[AM05] cubic Laves phase LaNi2: calculated band gap Eg = 0.00 eV [expt.: LaNi2 (phase not stated): band gap = 0 eV (a metal, no gap)]